## CaPbTeO6 (P312)
HSE06 hybrid DFT results
enthalpy of formation: -1.5 eV atom⁻¹

## Cu2CrSnS4 (I-42m)
r2SCAN+rVV10 results
enthalpy of formation: -0.5 eV atom⁻¹

## ilmenite-type TlSbO3 (R-3)
r2SCAN+rVV10 results
enthalpy of formation: -1.4 eV atom⁻¹

## RbPtSi (P4/nmm)
vdW-DF3-opt2 results
enthalpy of formation: -0.4 eV atom⁻¹

## InZrS2 (P6_3/mmc)
r2SCAN meta-GGA results
enthalpy of formation: -1.3 eV atom⁻¹

## Zr2Pt2InSb (P-4m2)
r2SCAN meta-GGA results
enthalpy of formation: -1.1 eV atom⁻¹

## LiI3 (C2)
r2SCAN+D4 results
enthalpy of formation: -0.7 eV atom⁻¹

## SrThAu2Ge2 (P-3m1)
DFT (PBEsol) results
enthalpy of formation: -0.8 eV atom⁻¹

## Cs2CuPdI5 (Pmm2)
r2SCAN+rVV10 results
enthalpy of formation: -0.9 eV atom⁻¹

## CuAlCl4 (P-42c)
optB86b-vdW results
enthalpy of formation: -1.3 eV atom⁻¹

## CsHf2Se3F3 (P-3)
r2SCAN+rVV10 results
enthalpy of formation: -2.6 eV atom⁻¹

## Li5Si2 (R-3m)
r2SCAN+rVV10 results
enthalpy of formation: -0.3 eV atom⁻¹

## LiAlGeO4 (R3)
r2SCAN+rVV10 results
enthalpy of formation: -2.5 eV atom⁻¹

## La2O(CN2)2 (C2/c)
r2SCAN meta-GGA results
enthalpy of formation: -1.5 eV atom⁻¹

## LiAuSn (Pnma)
r2SCAN meta-GGA results
enthalpy of formation: -0.3 eV atom⁻¹

## kyawthuite (bismuth antimonate)
r2SCAN meta-GGA results
enthalpy of formation: -1.5 eV atom⁻¹

## Au3NbTe4 (Fmm2)
r2SCAN meta-GGA results
enthalpy of formation: -0.2 eV atom⁻¹

## BaHg(SCN)4 (I-4)
r2SCAN meta-GGA results
enthalpy of formation: -0.2 eV atom⁻¹

## ordered Na0.5Li0.5BeF3 (C2/c)
r2SCAN meta-GGA results
enthalpy of formation: -3.4 eV atom⁻¹

## Ta2PdS6 (C2/m)
optB86b-vdW results
enthalpy of formation: -0.9 eV atom⁻¹

## C2H (P-3m1)
DFT-LDA results
enthalpy of formation: -0.1 eV atom⁻¹

## RbAlF4 (P4/mmm)
r2SCAN meta-GGA results
enthalpy of formation: -3.6 eV atom⁻¹

## Li3Pd2Pt (P-6m2)
rev-vdW-DF2 results
enthalpy of formation: -0.5 eV atom⁻¹

## LiMg4In (Amm2)
r2SCAN meta-GGA results
enthalpy of formation: -0.1 eV atom⁻¹

## ordered ZnSiAs1.5P0.5 (Fmm2)
r2SCAN+D4 results
enthalpy of formation: -0.3 eV atom⁻¹

## NaNbN2 (R-3m)
r2SCAN+rVV10 results
enthalpy of formation: -1.0 eV atom⁻¹

## cubic perovskite potassium magnesium hydride
HSE06 hybrid DFT results
enthalpy of formation: -0.3 eV atom⁻¹

## Ca2LaHF6 (I4/mmm)
r2SCAN meta-GGA results
enthalpy of formation: -3.8 eV atom⁻¹

## TlTe4 (I4/mmm)
r2SCAN+rVV10 results
enthalpy of formation: 0.0 eV atom⁻¹

## ordered CdIn0.5Al0.5S2 (I-42m)
HSE06 hybrid DFT results
enthalpy of formation: -0.8 eV atom⁻¹

## Li7Ba2Pd (R3m)
DFT (PBEsol) results
enthalpy of formation: -0.1 eV atom⁻¹

## Pr2CoGaO6 (R-3)
r2SCAN+U results
enthalpy of formation: -2.7 eV atom⁻¹